Relaxed structures from a DFT study of these cases:
- H2O adsorbed on a full inhibitor layer of ethanol (bound by EtOH + OH* → C2H5O* + H2O; 3.4 per nm²) on amorphous MoO3 with 4.1 OH per nm² (a model of molybdenum's native oxide)
- the reaction C2H5O* + H2O → EtOH + OH* at a full inhibitor layer of ethanol (bound by EtOH + OH* → C2H5O* + H2O; 3.4 per nm²) on amorphous MoO3 with 4.1 OH per nm² (a model of molybdenum's native oxide)

They can include metastable forms and reference structures, such as a clean host or a free molecule. Learned potentials proposed many of the starting structures, and made any amorphous part.

A slab (C10H28Mo24O76), relaxed in r2SCAN+rVV10 with the first 43 atoms held:
138
Lattice="13 0 0 -6.5 11.2583 0 0 0 30" pbc="T T F"
O -2.151 4.494 6
O -0.95 9.185 7.229
O 8.567 1.091 7.396
Mo -2.117 4.834 7.626
O -1.539 6.527 7.747
O 6.435 5.624 7.984
O 9.152 5.327 8.115
O -0.499 4.087 8.322
O 10.257 3.019 8.43
O 5.813 8.746 8.506
O 2.169 2.164 8.592
O 3.189 4.625 8.637
Mo -1.074 8.255 8.609
O 0.763 7.199 8.722
Mo 8.963 1.84 8.828
O 2.924 8.847 8.979
O 7.749 3.328 9.081
Mo 7.602 5.463 9.164
O -2.623 8.65 9.317
O 4.824 2.537 9.488
Mo 2.947 3.269 9.6
O 0.022 9.267 9.84
O 9.829 0.616 9.915
O -0.38 1.605 9.937
O 7.693 7.056 9.885
Mo 1.635 8.255 9.87
Mo -0.291 3.282 9.985
O -5.095 9.765 10.029
O 7.378 1.193 10.089
Mo 6.277 8.704 10.109
O -2.503 11.09 10.23
Mo 6.331 2.698 10.397
O 1.331 3.843 10.587
O 6.424 4.612 10.554
O -1.199 6.78 10.633
O 5.244 7.024 10.683
O 5.21 9.742 10.908
Mo -3.538 9.984 10.949
O 9.081 5.018 10.977
O -1.529 3.874 11.064
O 2.178 7.141 11.236
O 3.85 4.557 11.278
O 2.118 9.838 11.312
O 3.035 2.072 11.476
Mo 9.042 0.248 11.638
O 9.102 2.434 11.663
Mo 4.894 5.777 11.889
O -2.749 8.547 11.979
O 6.016 2.491 12.069
Mo 9.693 4.023 12.259
Mo -1.548 7.178 12.268
O -4.066 10.914 12.338
O 7.011 8.295 12.37
O 10.345 0.168 12.676
O 0.08 7.735 12.822
O 7.593 0.569 12.922
O -2.068 5.607 12.883
O 0.874 1.879 13.131
O 6.171 5.187 13.072
O 3.919 6.67 13.078
Mo 2.781 1.701 13.159
Mo 1.969 7.247 13.23
O 4.639 0.847 13.484
O 11.067 2.952 13.501
O 8.618 4.352 13.601
O 3.265 3.131 13.9
Mo 6.294 1.292 13.968
Mo 7.148 8.421 14.092
O 2.353 8.604 14.148
O 1.584 5.944 14.235
Mo -0.55 2.168 14.298
O -2.172 7.625 14.44
O -4.495 9.393 14.465
O 6.533 2.971 14.614
Mo 6.886 4.904 14.837
O 7.487 6.726 14.76
O 5.729 9.189 14.862
O 2.499 0.738 15.046
O 12.01 0.662 15.097
O 6.457 0.393 15.417
O 0.025 3.212 15.494
O 5.476 5.178 15.69
H -1.315 10.7 15.709
O -2.098 10.097 15.769
H -0.729 5.556 15.893
Mo -1.758 8.132 16.041
O -0.077 8.217 15.999
H 1.483 9.936 15.989
O 3.436 10.463 16.118
O 8.076 4.532 16.26
Mo -4.008 10.737 16.313
Mo 5.205 10.305 16.531
O -5.74 10.478 16.638
H 4.65 2.904 16.709
C 2.29 9.827 16.705
H -1.91 4.607 16.801
H 2.523 8.763 16.811
C -1.23 5.459 16.86
O -3.676 8.754 16.89
O -2.063 6.621 17.117
H 7.391 8.045 17.074
H 0.224 1.694 17.391
H 8.681 6.908 17.476
O 5.093 8.911 17.464
C 8.356 7.943 17.576
O 3.039 0.235 17.734
C 4.634 2.935 17.8
H 0.415 4.449 17.762
H 8.286 0.286 17.901
O 11.762 0.331 17.852
H 5.498 0.963 18.024
O 6.989 2.332 18.032
Mo 8.055 3.831 18.01
C -0.225 5.306 17.974
H 0.411 6.191 18.038
C 1.962 10.476 18.027
H 3.634 2.647 18.125
H 4.823 3.961 18.124
C -0.503 1.5 18.183
H -1.222 2.325 18.199
O -1.351 9.095 18.304
C 5.641 1.981 18.391
H 1.047 10.021 18.412
O 9.631 3.399 18.472
H -2.093 9.692 18.477
H 2.764 10.33 18.754
H -0.732 5.148 18.928
H -1.501 8.332 18.875
C -4.782 8.336 19.028
O 7.473 5.001 19.086
H -5.071 9.384 19.124
H 0.913 0.527 19.479
C 0.174 1.328 19.523
H 5.592 1.967 19.484
H 7.448 7.72 19.494
H -3.85 8.17 19.575
H 0.689 2.254 19.786
H -0.556 1.104 20.301

A slab (C10H28Mo24O76), relaxed in r2SCAN+rVV10 with the first 43 atoms held:
138
Lattice="13 0 0 -6.5 11.2583 0 0 0 30" pbc="T T F"
O -2.151 4.494 6
O -0.95 9.185 7.229
O 8.567 1.091 7.396
Mo -2.117 4.834 7.626
O -1.539 6.527 7.747
O 6.435 5.624 7.984
O 9.152 5.327 8.115
O -0.499 4.087 8.322
O 10.257 3.019 8.43
O 5.813 8.746 8.506
O 2.169 2.164 8.592
O 3.189 4.625 8.637
Mo -1.074 8.255 8.609
O 0.763 7.199 8.722
Mo 8.963 1.84 8.828
O 2.924 8.847 8.979
O 7.749 3.328 9.081
Mo 7.602 5.463 9.164
O -2.623 8.65 9.317
O 4.824 2.537 9.488
Mo 2.947 3.269 9.6
O 0.022 9.267 9.84
O 9.829 0.616 9.915
O -0.38 1.605 9.937
O 7.693 7.056 9.885
Mo 1.635 8.255 9.87
Mo -0.291 3.282 9.985
O -5.095 9.765 10.029
O 7.378 1.193 10.089
Mo 6.277 8.704 10.109
O -2.503 11.09 10.23
Mo 6.331 2.698 10.397
O 1.331 3.843 10.587
O 6.424 4.612 10.554
O -1.199 6.78 10.633
O 5.244 7.024 10.683
O 5.21 9.742 10.908
Mo -3.538 9.984 10.949
O 9.081 5.018 10.977
O -1.529 3.874 11.064
O 2.178 7.141 11.236
O 3.85 4.557 11.278
O 2.118 9.838 11.312
O 3.05 2.07 11.462
Mo 9.038 0.248 11.629
O 9.105 2.437 11.668
Mo 4.902 5.773 11.889
O -2.744 8.557 11.964
O 6 2.474 12.065
Mo 9.696 4.025 12.259
Mo -1.547 7.181 12.267
O -4.059 10.923 12.34
O 6.913 8.237 12.409
O 10.341 0.174 12.664
O 0.081 7.73 12.823
O 7.589 0.556 12.899
O -2.066 5.614 12.892
O 0.911 2.003 13.13
O 6.163 5.185 13.098
O 3.919 6.666 13.075
Mo 2.809 1.72 13.152
Mo 1.969 7.22 13.23
O 4.637 0.772 13.532
O 11.082 2.963 13.507
O 8.619 4.357 13.598
O 3.378 3.127 13.874
Mo 6.321 1.26 13.99
Mo 7.047 8.382 14.13
O 1.568 5.89 14.192
O 2.332 8.554 14.192
Mo -0.555 2.12 14.277
O -2.207 7.7 14.373
O -4.646 9.431 14.465
O 6.563 2.947 14.616
H -2.155 10.476 14.574
O 11.995 0.512 14.845
O 7.454 6.714 14.824
Mo 6.891 4.873 14.856
O 5.619 9.1 14.926
O 2.408 0.779 15.001
O 6.569 0.376 15.408
O -2.275 10.158 15.486
O -0.087 3.004 15.638
O 5.49 5.084 15.744
H -0.755 5.533 15.88
O -0.13 8.204 15.945
Mo -1.818 8.189 15.988
H 1.43 9.8 16.112
O 3.339 10.481 16.119
O 8.123 4.514 16.248
Mo -4.083 10.776 16.268
Mo 5.129 10.41 16.469
O -5.811 10.558 16.633
H -1.991 4.623 16.759
C -1.307 5.471 16.821
C 2.278 9.784 16.787
H 2.596 8.746 16.92
O -3.688 8.819 16.874
O -2.144 6.649 16.977
H 5.142 1.751 17.191
O 11.66 0.616 17.583
H 8.569 7.042 17.563
O 5.101 9.127 17.559
H -0.54 10.063 17.579
O 3.049 0.249 17.675
H 7.476 8.427 17.715
C -4.489 8.095 17.834
H 0.421 1.606 17.862
H 0.258 4.473 17.855
O -1.283 9.528 17.892
H 8.108 0.214 17.963
O 6.894 2.396 17.987
Mo 8.058 3.824 18.002
H 4.717 4.082 18.003
C -0.371 5.353 17.997
H 0.275 6.23 18.06
H -1.991 10.168 18.086
C 1.984 10.458 18.11
C 5.506 2.081 18.167
C -0.46 1.322 18.446
O 9.595 3.283 18.474
H -0.992 2.234 18.729
C 4.699 3.239 18.696
H 1.241 9.868 18.654
H 2.878 10.503 18.735
H 5.471 1.226 18.848
H 3.663 2.917 18.81
H -0.932 5.248 18.927
O 7.556 5.044 19.062
C -4.008 8.317 19.248
H -6.076 10.831 19.336
H -2.987 7.952 19.369
H -4.042 9.376 19.516
C -0.089 0.483 19.646
H 5.072 3.57 19.666
H 8.347 7.766 19.934
H 12.025 0.21 20.221
H 0.581 1.053 20.292

A slab (C10H26Mo24O75), relaxed in r2SCAN+rVV10 with the first 43 atoms held:
135
Lattice="13 0 0 -6.5 11.2583 0 0 0 30" pbc="T T F"
O -2.151 4.494 6
O -0.95 9.185 7.229
O 8.567 1.091 7.396
Mo -2.117 4.834 7.626
O -1.539 6.527 7.747
O 6.435 5.624 7.984
O 9.152 5.327 8.115
O -0.499 4.087 8.322
O 10.257 3.019 8.43
O 5.813 8.746 8.506
O 2.169 2.164 8.592
O 3.189 4.625 8.637
Mo -1.074 8.255 8.609
O 0.763 7.199 8.722
Mo 8.963 1.84 8.828
O 2.924 8.847 8.979
O 7.749 3.328 9.081
Mo 7.602 5.463 9.164
O -2.623 8.65 9.317
O 4.824 2.537 9.488
Mo 2.947 3.269 9.6
O 0.022 9.267 9.84
O 9.829 0.616 9.915
O -0.38 1.605 9.937
O 7.693 7.056 9.885
Mo 1.635 8.255 9.87
Mo -0.291 3.282 9.985
O -5.095 9.765 10.029
O 7.378 1.193 10.089
Mo 6.277 8.704 10.109
O -2.503 11.09 10.23
Mo 6.331 2.698 10.397
O 1.331 3.843 10.587
O 6.424 4.612 10.554
O -1.199 6.78 10.633
O 5.244 7.024 10.683
O 5.21 9.742 10.908
Mo -3.538 9.984 10.949
O 9.081 5.018 10.977
O -1.529 3.874 11.064
O 2.178 7.141 11.236
O 3.85 4.557 11.278
O 2.118 9.838 11.312
O 3.027 2.06 11.464
Mo 9.029 0.247 11.629
O 9.085 2.452 11.696
Mo 4.9 5.771 11.887
O -2.737 8.569 11.974
O 5.972 2.458 12.058
Mo 9.684 4.039 12.277
Mo -1.51 7.224 12.26
O -4.075 10.905 12.349
O 6.99 8.277 12.427
O 10.322 0.182 12.68
O 0.15 7.768 12.733
O 7.55 0.53 12.861
O -2.103 5.71 12.934
Mo 2.76 1.703 13.149
O 0.863 1.99 13.116
O 6.145 5.153 13.087
O 3.926 6.663 13.084
Mo 1.974 7.198 13.224
O 11.068 3.025 13.522
O 4.588 0.749 13.573
O 8.606 4.394 13.606
O 3.338 3.101 13.883
Mo 6.292 1.231 13.967
O 1.516 5.849 14.137
Mo 7.046 8.391 14.156
O 2.311 8.502 14.238
Mo -0.571 2.181 14.302
O -1.818 7.943 14.405
O 6.565 2.917 14.591
O -4.562 9.283 14.626
H -2.163 10.627 14.813
Mo 6.819 4.833 14.864
O 7.289 6.706 14.855
O 5.615 9.205 14.85
O 11.935 0.628 14.962
O 2.291 0.776 14.989
O 6.568 0.347 15.372
O -0.053 3.129 15.6
O 5.403 4.982 15.741
O -2.349 10.285 15.708
H -1.123 5.63 15.759
H 1.338 9.729 16.024
Mo -2.08 8.274 16.083
O 3.254 10.411 16.095
O 8.057 4.521 16.248
H -2.452 4.629 16.342
Mo -4.191 10.922 16.385
Mo 5.035 10.355 16.473
C -1.822 5.486 16.588
O -2.734 6.626 16.66
C 2.144 9.768 16.749
O -5.907 10.556 16.662
O -0.568 8.335 16.819
H 4.896 2.263 16.927
H 2.458 8.749 16.992
O -3.646 9.047 17.201
O 5.022 9.002 17.471
H 7.991 0.322 17.713
O 11.502 0.471 17.692
O 2.729 0.616 17.713
H 0.131 1.705 17.723
H -0.409 4.47 17.799
H 8.317 7.371 17.811
O 6.665 2.483 17.913
C -1.097 5.311 17.897
C 5.247 2.253 17.963
Mo 7.898 3.84 18.005
C 1.754 10.556 17.976
H -0.51 6.199 18.138
C -4.414 8.348 18.217
H 5.12 1.242 18.353
C -0.664 1.376 18.399
H 4.637 4.281 18.373
H 7.671 8.921 18.372
H 0.876 10.079 18.417
O 9.385 3.205 18.518
H 11.707 2.237 18.636
H -1.797 5.103 18.707
H 2.556 10.57 18.715
H 3.464 3.031 18.81
C 4.526 3.281 18.795
O 7.436 5.088 19.053
H -2.697 7.648 19.307
H -5.979 11.133 19.391
C -3.61 8.218 19.485
C -0.106 0.73 19.646
H 4.899 3.287 19.82
H -3.345 9.2 19.881
H 0.51 1.455 20.181
H -4.201 7.685 20.231
H 12.091 0.4 20.306

A slab (C10H26Mo24O75), relaxed in r2SCAN+rVV10 with the first 43 atoms held:
135
Lattice="13 0 0 -6.5 11.2583 0 0 0 30" pbc="T T F"
O -2.151 4.494 6
O -0.95 9.185 7.229
O 8.567 1.091 7.396
Mo -2.117 4.834 7.626
O -1.539 6.527 7.747
O 6.435 5.624 7.984
O 9.152 5.327 8.115
O -0.499 4.087 8.322
O 10.257 3.019 8.43
O 5.813 8.746 8.506
O 2.169 2.164 8.592
O 3.189 4.625 8.637
Mo -1.074 8.255 8.609
O 0.763 7.199 8.722
Mo 8.963 1.84 8.828
O 2.924 8.847 8.979
O 7.749 3.328 9.081
Mo 7.602 5.463 9.164
O -2.623 8.65 9.317
O 4.824 2.537 9.488
Mo 2.947 3.269 9.6
O 0.022 9.267 9.84
O 9.829 0.616 9.915
O -0.38 1.605 9.937
O 7.693 7.056 9.885
Mo 1.635 8.255 9.87
Mo -0.291 3.282 9.985
O -5.095 9.765 10.029
O 7.378 1.193 10.089
Mo 6.277 8.704 10.109
O -2.503 11.09 10.23
Mo 6.331 2.698 10.397
O 1.331 3.843 10.587
O 6.424 4.612 10.554
O -1.199 6.78 10.633
O 5.244 7.024 10.683
O 5.21 9.742 10.908
Mo -3.538 9.984 10.949
O 9.081 5.018 10.977
O -1.529 3.874 11.064
O 2.178 7.141 11.236
O 3.85 4.557 11.278
O 2.118 9.838 11.312
O 3.008 2.064 11.461
Mo 9.032 0.248 11.633
O 9.086 2.444 11.686
Mo 4.895 5.773 11.889
O -2.737 8.56 11.979
O 6.001 2.479 12.064
Mo 9.683 4.034 12.272
Mo -1.523 7.208 12.263
O -4.082 10.899 12.344
O 7.047 8.291 12.398
O 10.327 0.181 12.684
O 0.127 7.766 12.759
O 7.557 0.532 12.891
O -2.098 5.672 12.911
Mo 2.731 1.7 13.142
O 0.821 1.886 13.103
O 6.135 5.145 13.095
O 3.922 6.669 13.079
Mo 1.968 7.22 13.225
O 4.593 0.851 13.486
O 11.048 3.003 13.519
O 8.596 4.387 13.596
O 3.219 3.128 13.884
Mo 6.267 1.246 13.95
Mo 7.114 8.413 14.126
O 1.534 5.885 14.167
O 2.324 8.539 14.212
Mo -0.573 2.198 14.305
O -1.919 7.802 14.433
O 6.58 2.907 14.602
O -4.47 9.266 14.594
O 7.301 6.718 14.83
O 5.695 9.264 14.802
Mo 6.846 4.847 14.857
O 2.383 0.731 14.987
O 11.945 0.722 15.136
O 6.42 0.319 15.382
O 0.033 3.245 15.48
H -1.407 10.745 15.744
O 5.447 4.976 15.767
H -1.011 5.579 15.805
O -2.216 10.193 15.894
H 1.423 9.829 15.97
Mo -2.019 8.175 16.117
O 3.359 10.437 16.091
O 8.104 4.541 16.224
Mo -4.093 10.862 16.369
H -2.277 4.552 16.479
Mo 5.133 10.297 16.509
O -5.816 10.487 16.622
C -1.645 5.42 16.682
O -0.438 8.284 16.69
C 2.213 9.833 16.714
O -2.564 6.539 16.841
H 4.907 2.46 16.965
H 2.478 8.799 16.955
O -3.663 8.912 17.179
H 7.456 8.046 17.321
H 0.021 1.735 17.413
O 5.037 8.88 17.404
H 8.09 0.397 17.681
O 2.792 0.57 17.697
H -0.105 4.443 17.772
O 11.658 0.272 17.877
O 6.719 2.516 17.917
C -0.82 5.252 17.932
C -4.646 8.16 17.934
C 1.82 10.622 17.941
C 5.306 2.244 17.962
H 11.431 2.287 17.979
Mo 7.881 3.935 18.003
H 5.218 1.173 18.147
C -0.775 1.55 18.139
H -0.253 6.161 18.143
H 8.776 7.173 18.106
H 0.921 10.167 18.362
O 9.371 3.403 18.618
H 2.606 10.609 18.697
H 4.682 4.127 18.811
H -1.455 5.011 18.785
H 3.549 2.781 19.022
C 4.604 3.059 19.017
O 7.296 5.193 18.974
H -5.431 9.816 19.085
C -4.961 8.844 19.24
C -0.254 1.604 19.555
H 0.566 0.897 19.691
H 0.121 2.608 19.76
H 7.346 8.215 19.802
H -4.055 8.979 19.834
H 5.023 2.857 20.004
H 11.954 1.38 20.268

A slab (C8H22Mo24O75), relaxed in r2SCAN+rVV10 with the first 43 atoms held:
129
Lattice="13 0 0 -6.5 11.2583 0 0 0 30" pbc="T T F"
O -2.151 4.494 6
O -0.95 9.185 7.229
O 8.567 1.091 7.396
Mo -2.117 4.834 7.626
O -1.539 6.527 7.747
O 6.435 5.624 7.984
O 9.152 5.327 8.115
O -0.499 4.087 8.322
O 10.257 3.019 8.43
O 5.813 8.746 8.506
O 2.169 2.164 8.592
O 3.189 4.625 8.637
Mo -1.074 8.255 8.609
O 0.763 7.199 8.722
Mo 8.963 1.84 8.828
O 2.924 8.847 8.979
O 7.749 3.328 9.081
Mo 7.602 5.463 9.164
O -2.623 8.65 9.317
O 4.824 2.537 9.488
Mo 2.947 3.269 9.6
O 0.022 9.267 9.84
O 9.829 0.616 9.915
O -0.38 1.605 9.937
O 7.693 7.056 9.885
Mo 1.635 8.255 9.87
Mo -0.291 3.282 9.985
O -5.095 9.765 10.029
O 7.378 1.193 10.089
Mo 6.277 8.704 10.109
O -2.503 11.09 10.23
Mo 6.331 2.698 10.397
O 1.331 3.843 10.587
O 6.424 4.612 10.554
O -1.199 6.78 10.633
O 5.244 7.024 10.683
O 5.21 9.742 10.908
Mo -3.538 9.984 10.949
O 9.081 5.018 10.977
O -1.529 3.874 11.064
O 2.178 7.141 11.236
O 3.85 4.557 11.278
O 2.118 9.838 11.312
O 3.025 2.064 11.448
Mo 9.033 0.248 11.625
O 9.091 2.442 11.681
Mo 4.895 5.774 11.887
O -2.735 8.561 11.984
O 6.01 2.484 12.069
Mo 9.687 4.031 12.271
Mo -1.527 7.203 12.264
O -4.086 10.915 12.333
O 7.01 8.32 12.422
O 10.326 0.175 12.673
O 0.124 7.749 12.767
O 7.56 0.528 12.89
O -2.1 5.663 12.906
Mo 2.758 1.717 13.137
O 0.874 2.027 13.111
O 6.168 5.161 13.057
O 3.92 6.654 13.089
Mo 1.956 7.161 13.227
O 4.622 0.801 13.455
O 11.06 3.001 13.517
O 8.612 4.361 13.616
Mo 6.269 1.234 13.939
O 3.346 3.113 13.868
O 1.508 5.776 14.086
Mo 7.124 8.385 14.153
Mo -0.569 2.168 14.289
O 2.284 8.426 14.294
O -1.931 7.766 14.44
O 6.568 2.915 14.615
O -4.482 9.282 14.613
Mo 6.829 4.809 14.831
O 7.386 6.686 14.768
O 11.996 0.572 14.872
O 2.388 0.738 14.938
O 5.703 9.153 14.931
O 6.439 0.324 15.377
O -0.087 3.067 15.635
O 5.39 5.08 15.645
H -1.386 10.721 15.733
H -1.283 5.507 15.768
O -2.208 10.18 15.818
H 1.438 9.807 15.998
Mo -2.074 8.175 16.111
O 3.358 10.472 16.077
O 7.989 4.648 16.317
Mo -4.075 10.893 16.347
Mo 5.139 10.395 16.476
H -2.51 4.546 16.587
C -1.854 5.413 16.697
O -0.509 8.227 16.731
C 2.222 9.901 16.743
O -5.802 10.585 16.66
O -2.752 6.562 16.834
H 2.51 8.9 17.081
O -3.648 8.983 17.179
H 8.085 0.539 17.536
H -4.364 8.381 17.49
O 2.9 0.624 17.622
O 11.636 0.602 17.602
H 4.657 6.587 17.614
O 5.068 9.13 17.577
H -0.288 4.436 17.738
H 0.401 1.572 17.94
H 4.473 4.113 17.932
C -0.946 5.292 17.894
O 7.521 7.148 17.892
C 1.805 10.79 17.89
Mo 7.762 5.457 18.02
H -0.321 6.179 18.002
H 0.897 10.377 18.333
C -0.482 1.256 18.503
H 3.273 6.189 18.633
C 4.363 6.173 18.578
O 6.274 4.65 18.718
C 4.839 4.754 18.738
H 2.58 10.842 18.655
H -1.008 2.155 18.837
H -1.528 5.148 18.803
O 9.027 5.096 19.077
H -6.086 10.732 19.319
H 4.76 6.817 19.363
C -0.115 0.362 19.664
H 4.53 4.323 19.692
H 11.995 0.051 20.213
H 0.54 0.908 20.345

A slab (C8H22Mo24O75), relaxed in r2SCAN+rVV10 with the first 43 atoms held:
129
Lattice="13 0 0 -6.5 11.2583 0 0 0 30" pbc="T T F"
O -2.15 4.494 6
O -0.95 9.185 7.229
O 8.567 1.091 7.396
Mo -2.117 4.834 7.626
O -1.539 6.527 7.747
O 6.435 5.624 7.984
O 9.152 5.327 8.115
O -0.499 4.086 8.322
O 10.257 3.019 8.43
O 5.812 8.746 8.506
O 2.169 2.164 8.592
O 3.189 4.625 8.637
Mo -1.074 8.255 8.609
O 0.763 7.199 8.722
Mo 8.962 1.84 8.828
O 2.924 8.847 8.979
O 7.749 3.328 9.081
Mo 7.602 5.463 9.164
O -2.623 8.65 9.317
O 4.824 2.537 9.488
Mo 2.947 3.269 9.6
O 0.022 9.267 9.84
O 9.829 0.616 9.915
O -0.38 1.605 9.937
O 7.693 7.056 9.885
Mo 1.635 8.255 9.87
Mo -0.29 3.282 9.985
O -5.095 9.765 10.029
O 7.378 1.193 10.089
Mo 6.277 8.704 10.109
O -2.503 11.09 10.23
Mo 6.331 2.698 10.397
O 1.331 3.843 10.587
O 6.424 4.612 10.554
O -1.199 6.78 10.633
O 5.244 7.024 10.683
O 5.21 9.742 10.908
Mo -3.538 9.984 10.949
O 9.081 5.018 10.977
O -1.529 3.874 11.064
O 2.178 7.141 11.236
O 3.85 4.557 11.278
O 2.118 9.838 11.312
O 3.037 2.057 11.452
Mo 9.033 0.246 11.624
O 9.085 2.45 11.698
Mo 4.898 5.772 11.885
O -2.729 8.573 11.979
O 5.984 2.466 12.064
Mo 9.683 4.038 12.279
Mo -1.515 7.217 12.26
O -4.077 10.912 12.343
O 6.981 8.328 12.431
O 10.322 0.178 12.678
O 0.14 7.754 12.755
O 7.549 0.52 12.857
O -2.102 5.696 12.924
Mo 2.773 1.707 13.141
O 0.892 2.06 13.102
O 6.163 5.148 13.054
O 3.927 6.656 13.091
Mo 1.965 7.158 13.228
O 4.612 0.722 13.54
O 11.075 3.027 13.518
O 8.617 4.383 13.623
O 3.402 3.086 13.871
Mo 6.295 1.221 13.956
O 1.507 5.77 14.078
Mo 7.05 8.393 14.166
Mo -0.553 2.186 14.282
O 2.284 8.418 14.303
O -1.883 7.878 14.419
O 6.594 2.916 14.614
O -4.549 9.263 14.659
Mo 6.795 4.799 14.839
O 7.288 6.698 14.781
H -2.137 10.599 14.777
O 11.989 0.591 14.856
O 2.306 0.76 14.937
O 5.628 9.178 14.925
O 6.569 0.342 15.361
O -0.078 3.077 15.634
O 5.344 5.03 15.639
H -1.337 5.555 15.678
O -2.322 10.271 15.677
H 1.375 9.783 16.023
Mo -2.111 8.266 16.086
O 3.286 10.49 16.067
O 7.96 4.706 16.328
Mo -4.156 10.942 16.37
H -2.557 4.605 16.524
Mo 5.067 10.437 16.46
C -1.897 5.471 16.614
O -2.796 6.626 16.731
O -5.872 10.601 16.682
O -0.577 8.325 16.772
C 2.172 9.888 16.751
H 2.491 8.893 17.077
O -3.602 9.098 17.237
H 4.631 6.618 17.536
H 8.015 0.507 17.573
O 2.808 0.687 17.638
O 11.553 0.662 17.563
H -4.307 8.492 17.574
O 5.011 9.189 17.582
H -0.335 4.493 17.653
C -0.978 5.361 17.805
H -0.338 6.24 17.891
O 7.556 7.273 17.859
C 1.76 10.76 17.913
H 0.322 1.593 17.983
H 4.503 4.171 18.033
Mo 7.785 5.579 18.004
H 0.867 10.326 18.367
C -0.591 1.292 18.506
C 4.363 6.271 18.533
H 3.274 6.273 18.609
O 6.305 4.799 18.744
H -1.549 5.239 18.723
H 2.548 10.818 18.666
H -1.112 2.2 18.823
C 4.869 4.876 18.784
O 9.06 5.224 19.051
H 4.763 6.977 19.261
H 6.739 10.747 19.346
C 12.71 0.384 19.675
H 4.585 4.508 19.773
H 11.792 0.083 20.182
H 0.343 0.913 20.389
